crystal & space group & case & method & remark & substitutional energy [eV] \\
\hline
In7Te10 & R32 & I substituting for Te (site 2 of 5), 1 in 20 & PBE+D3 & doubtful: it includes the strain energy of another functional's geometry & -0.35 \\
BiSb3Te6 & - & phosphorus-on-tellurium substitution (site 1 of 6) in a sheet, substitution level 1/12 & PET-OMat-S (machine-learned potential) & - & 1.14 \\
In2AlAs3 & I-4m2 & Se substituting for As (next to 2 Al and 2 In), 1 in 15 & r2SCAN & - & 0.46 \\
NbMoS2Se2 & P-6m2 & Bi substituting for Mo, 1 in 4 & PBE+D3(BJ) & - & 4.76 \\
MoSe4Ti & P-6m2 & scandium-on-molybdenum substitution, substitution level 1/4 & PBE+D3(BJ) & - & -0.21 \\
NaCl-type NTh & - & sulfur-on-nitrogen substitution, substitution level 1/16 & MACE-MPA-0 (machine-learned potential) & - & 0.38 \\
S3SeTiZr & P3m1 & indium-on-zirconium substitution, substitution level 1/4 & PBE & doubtful: it includes the strain energy of another functional's geometry & 4.54 \\
GaIn3SSe3 & P3m1 & germanium-on-indium substitution (site 2 of 3), substitution level 1/12 & LDA & doubtful: it includes the strain energy of another functional's geometry & 1.29 \\
ordered GaP0.2As0.8 & Cm & indium-on-gallium substitution (site 3 of 5), substitution level 1/15 & PBE & doubtful: it includes the strain energy of another functional's geometry & 0.39 \\
Al4As5Ga4P3 & Pm & silicon-on-gallium substitution (site 4 of 4), substitution level 1/8 & WC & doubtful: it includes the strain energy of another functional's geometry & 1.19 \\
fluorite-type CoSi2 & Fm-3m & zinc-on-cobalt substitution, substitution level 1/8 & PBEsol & doubtful: it includes the strain energy of another functional's geometry & 2.33 \\
Mo2ReS8W & Pmm2 & bismuth-on-molybdenum substitution (site 2 of 2), substitution level 1/4 & PBE+D3(BJ) & - & 5.95 \\
Co2Zr & Fd-3m & niobium-on-zirconium substitution, substitution level 1/8 & PET-OMAD-S (machine-learned potential) & - & 0.56 \\
ordered InP0.5Sb0.5 & R3m & selenium-on-antimony substitution, substitution level 1/7 & r2SCAN & - & -0.55 \\
PbSeSn4Te4 & Fmm2 & antimony-on-tellurium substitution (site 2 of 4), substitution level 1/12 & r²SCAN+rVV10 & doubtful: it includes the strain energy of another functional's geometry & 1.09 \\
Be4HfTi3Si4 & P2/m & Y substituting for Ti (site 3 of 3), 1 in 6 & PBEsol & - & 0.46 \\
Na2O6SnW & R-3 & molybdenum-on-tungsten substitution, substitution level 1/4 & PBEsol & doubtful & 1.00 \\
Hg3S2Te & C2 & bromine-on-sulfur substitution, substitution level 1/8 & PET-OMAD-S+D3(BJ) (machine-learned potential) & - & -0.17 \\
Ti3Pd5 & P4/mmm & In substituting for Pd (next to 5 Pd and 5 Ti), 1 in 20 & PBE & - & 0.41 \\
rock-salt OZn & Fm-3m & gallium-on-zinc substitution, substitution level 1/16 & PET-OMAD-S (machine-learned potential) & - & -0.11 \\
Ga5Al2PAs6 & Cm & Si substituting for Al (site 2 of 2), 1 in 6 & PBE & doubtful & 1.69 \\
Zr2S3Se & P3m1 & Sb substituting for S (site 1 of 3), 1 in 12 & PBE & doubtful: it includes the strain energy of another functional's geometry & 2.90 \\
HfGa2-type Al2Ti & - & zinc-on-aluminum substitution (next to 6 Al and 6 Ti), substitution level 1/16 & PET-OMat-S (machine-learned potential) & - & 0.30 \\
beta-Si2Sr & - & potassium-on-strontium substitution, substitution level 1/10 & r2SCAN & - & 1.89 \\